orthorhombic Sc3InGaN5 (Imm2) by PBEsol -> lowest zone-center optical phonon frequency (negative if imaginary) 25.23 cm^-1
CdZnGe2Bi4 (I-4) by r2SCAN -> theoretical density 7.243 g/cm3, average distance from each atom to its closest neighbor 2.762 Å, unit-cell parameter a 6.469 Å, lattice constant c 12.70 Å, average of the 4 shortest interatomic distances from the Bi site 2.785 Å
TiPt2S3Se3 (Cm), -2.25% biaxial strain in the (001) plane, other dimensions held by r²SCAN+D3(BJ)-ATM -> computed VBM–CBM gap 0.53 eV
Sc2GaN3 (C2/m) by r2SCAN -> atomic volume 10.8 Å^3/atom